quartz (silicon(IV) oxide) (P3$_2$21), substitutional germanium impurity at the silicon site next to a sodium interstitial defect, charge 0, spin 1/2, about C1 symmetry, nucleus: O with 1 Si at 1.60 Å, 1 Ge at 1.84 Å and 1 Na at 2.34 Å, 1.84 Å from the atom with the most spin by DD-PBE0 on HSE06 geometries (remark: this charge is never the stable one) => ¹⁷O Fermi contact term -19.5 MHz, A$_{dip}$(¹⁷O) (A∥ = A$_{iso}$ + 2A_dip) -4.13 MHz, e²qQ/h for ¹⁷O -5.68 MHz, Voronoi spin population of the atom 0.023 electrons